bare p(2x2) Ge(100) slab with buckled Ge–Ge dimers, band of the antisymmetric deformation of CH3 bonded to Si (mixed with the umbrella of CH3 bonded to N; 6 modes per cell) at the reacting site after the step SiMe3(NMe2) → SiMe3* + NMe2*, supercell cross-section 1.3 nm² by rev-vdW-DF2 (remark: the product may have lower forms) -> intensity-weighted harmonic frequency ΣI_iω_i/ΣI_i 1397 cm⁻¹
uncovered (110) face of molybdenum, band of the symmetric N-C stretch of CH3 bonded to N (one mode per cell) at the reacting site before the step NMe2* + H* → HNMe2 (earlier: HNMe2 dissociates at a bond to H), supercell cross-section 1.1 nm² by r2SCAN+rVV10 -> average interatomic distance in the bonds that stretch 1.469 angstrom, Cartesian force constant of the bonded pair projected onto the bond axis 17.6 eV/Å²
HI decomposition (HI* → H* + I*) over O-modified Ru(0001) with 11.8 O adatoms per nm², cell cross-section 1.02 nm^2 by harmonic transition-state theory on r2SCAN+rVV10//rev-vdW-DF2 (remark: the same calculation in rev-vdW-DF2 missed its lab check on clean surfaces' barriers; the saddle is mainly another motion than the bond's breaking) -> log10 of the rate constant of the forward reaction in s⁻¹ at 200 °C 11.0, log10 of the rate constant of the forward reaction in s⁻¹ at 300 °C 11.4, log10 of the rate constant of the forward reaction in s⁻¹ at 400 °C 11.7, log10 of the backward rate constant in site⁻¹ s⁻¹ at 300 °C and unit coverages 3.5
Sc in place of one Pd atom 3.9 Å below the Pd(100) surface by r2SCAN+rVV10 on rescaled rev-vdW-DF2 geometries (remark: the same calculation in rev-vdW-DF2 missed its lab check on pure metals) -> ΔE_sub (Sc from Sc(s), Pd to Pd(s)) -3.88 eV
Zn+Sn co-substituted rocksalt AlN (cation-site fractions: 25% Zn, 25% Sn), stress-free, Al₂₄Zn₁₂Sn₁₂N₄₈ SQS supercell, one configuration by HSE06 on r2SCAN+rVV10 geometries (remark: not checked against measurements) -> valence band top measured from that of the wurtzite phase, using anion alignment -0.36 eV, ΔCBM vs. wurtzite, anion alignment 0.87 eV
Ga1 N1, (Mn_Ga–Be_Ga) defect complex, charge -1, spin 2, about Cs symmetry, nucleus: N with 1 Be at 1.83 Å, 1 Mn at 1.92 Å and 2 Ga at 1.97 Å, 1.92 Å from the atom with the most spin by r2SCAN on HSE06 geometries (remark: in a test radical the isotropic part was over 25% off the all-electron value) -> ¹⁴N Fermi contact hyperfine constant -2.19 MHz, axial part b of the ¹⁴N hyperfine interaction (A∥ = a_iso + 2b) -1.88 MHz
anion dissociation (MoF₅(NiPr₂)⁻ → MoF₄(NiPr₂) + F⁻, gas phase) by ωB97M-V//ωB97X-D3(BJ) (remark: not checked against measurements) -> energy change on dissociation at 0 K 3.40 eV
perovskite modification of KNbO₃, monoclinic Cm-phase film, (111) orientation, biaxial strain of +2% by PBEsol (remark: not checked against measurements) -> total-energy difference (strained minus stress-free cell) 40.2 meV per formula unit, average in-plane normal stress (positive in tension) 4.9 GPa
third transition state in the aqueous cleavage of the Si-N bond of Si(CH3)(NH2)2-NHSiH3 (a cluster model of SiCN) by F⁻ with NH4⁺, 3 further explicit waters, etchant at 1 mol/L, its parts already together, associative path; at this point: H transfer by ωB97M-V/SMD//B3LYP-D4 -> Si–N(leaving group) Wiberg bond index 0.48, partial charge on the central Si from IAO population analysis 1.67 e, IAO charge on the leaving N -1.07 e
zinc blende ZnS with Cd on 8.33% of the cation sites, stress-free, one quasi-random Zn44Cd4S48 cell by r2SCAN+rVV10 (remark: not checked against measurements) -> energy relative to the wurtzite phase -5.3 meV per formula unit
amorphous Ga-Zn oxide (Ga:Zn = 1:5), O atom (bonded to 1 Ga and 3 Zn; 2.82 Å from the defect) at an O vacancy (charge 0; the missing O was bonded to 2 Ga and 1 Zn; nearest metals Ga at 1.5 Å, Ga at 1.5 Å, Zn at 2.1 Å, Zn at 3.0 Å and Zn at 3.4 Å) by r2SCAN (remark: not checked against measurements; a learned potential made the glass; with the core hole its sign may differ) -> O 1s BE shift (initial state only) vs. mean O BE of the defect-free film 0.51 eV, initial-state contribution to the O 1s binding energy shift, referenced to the same atom with no defect present -0.09 eV
vacuum-separated Hf₀.₅Zr₀.₅O₂ (101) slab containing 8 cation planes and constructed from the non-centrosymmetric orthorhombic structure (space group Pca2_1), c-axis polarization, alternating hafnium and zirconium planes, uncovered surfaces by r2SCAN+rVV10 (remark: not checked against measurements; it may have no barrier to the lower form; only metastable) -> vacuum level (VL) offset of the +P face with respect to the −P face -2.12 eV
Si₄O₅N₂/Si(001) interface, N atom (bonded to 2 Si at 1.61 Å with an angle of 157°; 3.7 Å from the defect's centre; 1.7 Å into the amorphous Si4O5N2 from the interface) at an N vacancy (charge -1; 1.6 Å into the amorphous Si4O5N2 from the interface) in a stack by PBEsol ΔSCF on HSE06 geometries (remark: atoms' shifts narrowly missed their lab check; one small model of the interface) -> N 1s binding energy shift with respect to the same atom without the defect -3.20 eV, N 1s core-level shift in the initial-state approximation, with respect to the same atom in the absence of the defect -3.26 eV, core-hole screening contribution to the N 1s shift with respect to the same atom in the absence of the defect 0.06 eV
amorphous In-Ga-Zn oxide (In:Ga:Zn = 4:1:1), Ga atom (bonded to 5 O; 2.71 Å from the defect) at interstitial H (charge +1; as a hydroxyl; nearest metals Ga at 2.7 Å, Ga at 2.7 Å, In at 2.8 Å, In at 2.8 Å and In at 3.0 Å) by r2SCAN (remark: not checked against measurements; a learned potential made the glass; without the cell's charged background, about 0.2 eV higher per unit of positive charge; with the core hole its sign may differ) -> Ga 1s BE shift (initial state only) vs. mean Ga BE of the defect-free film -0.16 eV, initial-state contribution to the Ga 1s binding energy shift, referenced to the same atom with no defect present -0.28 eV
Al1 N1, (Li_Al–Hf_Al) defect complex, charge 0, spin 1/2, about C1 symmetry, nucleus: N with 4 Al at 1.88 to 1.90 Å, 2.91 Å from the atom with the most spin by PBEsol on HSE06 geometries (remark: the sign means little, as η is near 1) -> quadrupolar coupling constant CQ for nitrogen-14 0.15 MHz
lone Ga ad-atom directly on GaAs(110), with no layer in between by rev-vdW-DF2 (remark: the same calculation in r2SCAN+rVV10 missed its lab check on metal adatoms) -> Eb of the adatom relative to the free atom (negative = bound) -1.931 eV